DFT results

[SevenNet-l3i5+D3(BJ) (machine-learned potential)] ordered ZnS0.25Se0.75 (R3m), (11-20) face, 9.8 Å film: surface energy = 0.62 J m⁻²
[GGA-PBEsol] ordered Zr0.5Ti0.5Si (Pmn21), (1 0 0) face, 3.7 Å film (remark: doubtful: it includes the strain energy of another functional's geometry): surface energy = 2.12 J m⁻²
[SevenNet-0 (machine-learned potential)] Nb2AlC MAX phase (P63/mmc), (10-10) surface, 10.8 Å film: surface energy = 2.65 J m⁻²
[GGA-PBE] α-diplatinum silicide, (1 0 0) face, 11.9 Å film: surface energy = 1.52 J m⁻²
[r²SCAN] hcp metallic silver, (0001) face, 11.8 Å film: surface energy = 0.91 J m⁻²; vs experiment: Ag (Fm-3m): mean surface energy = 1.14 J/m² (crystal-vapour)
[SevenNet-l3i5 (machine-learned potential)] ordered Mg0.6Zn0.4O (C2/m), (1 0 0) face, 4.4 Å film: surface energy = 2.21 J m⁻²
[GGA-PBE] barium tritelluride (BaTe3) (P-421m), (1 0 0) face, 11.9 Å film (remark: doubtful: it includes the strain energy of another functional's geometry): surface energy = 0.16 J m⁻²
[GGA-PBE] cubic zirconium(III) nitride, (1 1 0) face, 13.0 Å film: surface energy = 2.59 J m⁻²
[SCAN] antifluorite dimagnesium germanide (Fm-3m), (1 1 1) face, 7.3 Å film (remark: doubtful: it includes the strain energy of another functional's geometry): surface energy = 0.67 J m⁻²
[LDA] tetragonal hafnium(IV) oxide, (1 0 0) face, 8.8 Å film: surface energy = 1.86 J m⁻²
[MACE-MPA-0 (machine-learned potential)] NbTa2CN2 (Amm2), (0 1 0) face, 4.6 Å film: surface energy = 2.76 J m⁻²
[LDA] nickeline (nickel monoarsenide) (P63/mmc), (11-20) face, 3.6 Å film (remark: doubtful: it includes the strain energy of another functional's geometry): surface energy = 1.00 J m⁻²
[LDA] TiGeO4 (I41/a), (0 0 1) face, 5.1 Å film (remark: doubtful: it includes the strain energy of another functional's geometry): surface energy = 1.01 J m⁻²
[WC] palladium diselenide (PdSe2) (Pa-3), (0 0 1) face, 6.2 Å film (remark: doubtful: it includes the strain energy of another functional's geometry): surface energy = 0.35 J m⁻²
[revPBE] rock-salt calcium monotelluride (Fm-3m), (1 1 0) face, 20.0 Å film (remark: doubtful: it includes the strain energy of another functional's geometry): surface energy = 0.51 J m⁻²
[GGA-PBEsol] Ni3Sn4 (C2/m), (110) surface, 3.8 Å film: surface energy = 1.25 J m⁻²
[PET-MAD-S 1.6 (machine-learned potential)] ordered HgS0.2Se0.8 (R3m), (11-20) face, 6.5 Å film: surface energy = 0.24 J m⁻²
[GGA-PBEsol] Zn2CdS2Se (P3m1), (11-20) face, 3.9 Å film: surface energy = 0.29 J m⁻²
[PET-OMat-S (machine-learned potential)] ordered Ta0.4Nb0.6N (C2), (1 0 0) face, 20.7 Å film: surface energy = 2.71 J m⁻²
[GGA-PBE] CuTe (Fm-3m), (110) surface, 9.5 Å film (remark: doubtful: it includes the strain energy of another functional's geometry): surface energy = 0.43 J m⁻²
[EAM (force field)] L10 NiFe (P4/mmm), (110) surface, 8.9 Å film: surface energy = 1.70 J m⁻²
[GGA-PBEsol] HfTiSi4 (Amm2), (010) surface, 3.6 Å film: surface energy = 2.24 J m⁻²
[vdW-DF-C09] TiGeSi (Imm2), (010) surface, 5.2 Å film (remark: doubtful: it includes the strain energy of another functional's geometry): surface energy = 1.98 J m⁻²
[GGA-PBEsol] rock-salt rubidium hydride, (1 1 0) face, 8.4 Å film: surface energy = 0.27 J m⁻²
[GGA-PBE] Si3CGe2 (P3m1), (11-20) face, 7.3 Å film (remark: doubtful: it includes the strain energy of another functional's geometry): surface energy = 0.53 J m⁻²
[MACE-MPA-0 (machine-learned potential)] MnP-type nickel monosilicide (Pnma), (1 0 0) face, 12.7 Å film: surface energy = 2.04 J m⁻²
[PET-OMAD-S (machine-learned potential)] B3P2Sb (P3m1), (11-20) face, 5.1 Å film: surface energy = 1.44 J m⁻²
[r²SCAN] FeNiCu (P3m1), (11-20) surface, 6.2 Å film (remark: doubtful: it includes the strain energy of another functional's geometry): surface energy = 2.15 J m⁻²
[SevenNet-0+D3(BJ) (machine-learned potential)] CdInAlO4 (R3m), (11-20) surface, 6.7 Å film: surface energy = 0.98 J m⁻²
[WC] cotunnite (plumbous chloride), (0 1 0) face, 4.5 Å film (remark: doubtful: it includes the strain energy of another functional's geometry): surface energy = 0.11 J m⁻²
[EAM (force field)] Al2NiCo (P21), (0 0 1) face, 13.7 Å film: surface energy = 2.63 J m⁻²
[GGA-PBEsol] aluminum(III) oxide (Al2O3) (R-3), (11-20) face, 9.6 Å film: surface energy = 1.87 J m⁻²; vs experiment: Al2O3 (phase not stated): mean surface energy = 0.905 J/m² (face)